Computed values

| Compound | Symmetry | System | Theory | Remark | Result |
|---|---|---|---|---|---|
| TiN(111), with a full layer of O in the places of the next N, and H on one O in three, carrying the product of Mo(CO)6 → Mo(CO)5* + CO | - | reaction Mo(CO)5* + H2 → Mo(CO)4(H2)* + CO, 0.93 nm² cell, gas at 10 Pa | transition-state theory on optB88-vdW//r2SCAN+rVV10 | not checked against measurements; the ligand could probably leave far faster unaided; the precursor's own reaction is doubtful; the saddle may be that of another motion | log10 of the net rate per site in s⁻¹ at 150 °C, for this reaction in the absence of competing ones -7.1; log10 of the net rate per site in s⁻¹ at 250 °C, for this reaction in the absence of competing ones -4.6; log10 of the net rate per site in s⁻¹ at 350 °C, for this reaction in the absence of competing ones -2.9; log10 of the net rate per site in s⁻¹ at 450 °C, for this reaction in the absence of competing ones -1.7 |
| InGaZnO4 (amorphous, low density, 4.75 g/cm³) | - | Zn atom (bonded to 4 O; 3.40 Å from the defect) at an O vacancy holding one H (charge +1; as H on metal; the missing O was bonded to 2 In, 1 Ga and 1 Zn; nearest metals Ga at 2.0 Å, In at 2.0 Å, In at 2.5 Å, Zn at 2.8 Å and Zn at 3.5 Å) | LAK on r2SCAN geometries | such values missed their lab check; a learned potential made the glass | ⁶⁷Zn quadrupole coupling C_Q (eQV_zz/h) 23.6 MHz |
| gaseous TaH2Cl3 | - | name: trichlorodihydridotantalum | binary-encounter-Bethe (BEB) theory on Hartree-Fock orbitals with an ωB97M-V threshold | not checked against measurements; Hartree-Fock's electronic state may differ from DFT's | ⟨σ_ion v⟩ for Maxwellian electrons at kT_e = 2 eV 1.8e-16 m³/s; ⟨σ_ion v⟩ for Maxwellian electrons at kT_e = 3 eV 2e-15 m³/s; ⟨σ_ion v⟩ for Maxwellian electrons at kT_e = 5 eV 1.6e-14 m³/s; ⟨σ_ion v⟩ for Maxwellian electrons at kT_e = 10 eV 9.1e-14 m³/s |
| diamond cubic Si | Fd-3m, cubic | substitutional Mn impurity (Mn_Si), total magnetic moment 4 μB for q = -1 and 5 μB for q = -2 | DD-r2SCAN | such values missed their lab check | 0 K emission peak width (FWHM) for capture of a VBM hole by the -2 charge state 0.10 eV |
| aqueous-phase reaction of OH⁻ and N(CH3)4⁺ with the silicon cluster model Si(SiH3)2(OH)-SiH3 that breaks the Si–Si bond | - | associative reaction path, 1 M etchant as a preformed complex, 3 added explicit waters | PBE0-D3(BJ)/SMD//B3LYP-D4 | this method missed its lab check | complexation free energy at 25 °C (reactant complex minus separated reactants) -22.2 kJ mol⁻¹; Gibbs energy of activation Δ‡G for TS1 measured from the isolated reactants (formation of the Si-O bond, 25 °C) 33.6 kJ mol⁻¹; free-energy difference at 25 °C (first intermediate, an adduct, minus separated reactants) 8.0 kJ mol⁻¹; free energy of the Si–Si cleavage transition state TS2 at 25 °C relative to the reactants at infinite separation 22.8 kJ mol⁻¹; G(INT2) − G(separated reactants) at 25 °C (bond broken, new group on the center) -1.0 kJ mol⁻¹; G(TS3, H transfer) − G(isolated reactants) at 25 °C -1.1 kJ mol⁻¹ |
| first intermediate of In–O bond scission in In(OH)2(H2O)-OIn(OH)2(H2O) (In2O3 cluster model) by H2SO4 in water | - | 3 further explicit waters, etchant at 1 mol/L, its parts already together, a path on which the metal first binds the new group; at this point: with the bond whole and a new group other than water on the metal | ωB97M-V/SMD//B3LYP-D4 | - | WBI of the In–O bond to the leaving group 0.37; intrinsic atomic orbital (IAO) charge on the In center 1.57 e; leaving O atom charge (IAO) -0.91 e |
| amorphous In-Ga mixed oxide with a molar In-to-Ga ratio of 1:1 | - | O atom (bonded to 1 In and 2 Ga; 3.74 Å from the defect) (the higher in coupling of 2 such) at interstitial H (charge +1; as a hydroxyl; nearest metals Ga at 2.3 Å, Ga at 2.3 Å, Ga at 2.5 Å, Ga at 2.9 Å and In at 3.2 Å) | LAK on r2SCAN geometries | such values missed their lab check; a learned potential made the glass | C_Q (e²qQ/h) of ¹⁷O 5.07 MHz |
| BaSb2 | P21/m | r2SCAN structure, axes b < a < c | r2SCAN + Boltzmann transport with a constant mean free path | not checked against measurements; without dispersion, so weakly bound layers or chains may lie too far apart; its Fermi surface is small, so slight doping could change this greatly | three-axis average of the transverse orbital MR at a field-mean free path product of 100 T nm 5.9 %; three-axis average of the transverse orbital MR at a field-mean free path product of 1000 T nm 180 %; orbital contribution to the longitudinal magnetoresistance at Bλ = 100 T nm, averaged over x, y and z 2.4 %; orbital contribution to the longitudinal magnetoresistance at Bλ = 1000 T nm, averaged over x, y and z 25 % |
| amorphous 2:1:2 indium-gallium-zinc oxide | - | Zn atom (bonded to 3 O; to 4 O without the defect; 3.84 Å from the defect) at interstitial H (charge -1; as a hydroxyl; nearest metals Zn at 2.5 Å, In at 2.7 Å, Ga at 2.7 Å, Ga at 2.9 Å and Ga at 3.0 Å) | r2SCAN meta-GGA | not checked against measurements; a learned potential made the glass; it may ionize in a larger cell; metals trap two of the electrons, and in HSE06 such forms are almost never as stable as charge +1; includes a lasting rearrangement of the glass; without the cell's charged background, about 0.2 eV higher per unit of positive charge; with the core hole its sign may differ | initial-state contribution to the Zn 1s binding energy shift from the average over Zn atoms in the defect-free film 0.59 eV; initial-state Zn 1s core-level binding energy shift relative to the same atom in the defect-free structure 0.16 eV |
| reaction 2 NiAl(s) + Al(CH3)3(g) → Ni2Al3(s) + 3/4 C(s) + 9/4 CH4(g) | - | - | r2SCAN+rVV10//rev-vdW-DF2 | this method missed its lab check, putting depositions too far uphill | ΔE_elec of reaction -1.78 eV; reaction free energy at 200 °C with each gas at 1 bar -2.06 eV; reaction free energy at 300 °C with each gas at 1 bar -2.12 eV; reaction free energy at 400 °C with each gas at 1 bar -2.18 eV |
| Al3Ir | P63/mmc | interstitial Al | DFT (PBEsol) | the same calculation in r2SCAN missed its lab check on diffusion in compounds; may depend on the cell's size; may not be converged with the cell's size; the crystal distorts easily, so it may depend on the cell | in-plane migration energy Em (⊥ c) 0.78 eV; activation energy for basal migration, measured from the lowest-lying metastable configuration on the path 0.49 eV; activation energy for migration along [001] 1.26 eV; diffusion barrier along [001] with the lowest metastable state along the pathway as the energy zero 0.97 eV |
| Ni–Sr pair (neutral atoms, isolated) | - | lowest state found, E(AB) − E(A) − E(B) | scalar-relativistic r2SCAN | not checked against measurements | E_int at R = 0.25 Å 10801.6 eV; E_int at R = 0.3 Å 7065.8 eV; E_int at R = 0.35 Å 4686.8 eV; E_int at R = 0.4 Å 3257.0 eV; E_int at R = 0.45 Å 2337.8 eV; E_int at R = 0.5 Å 1703.2 eV |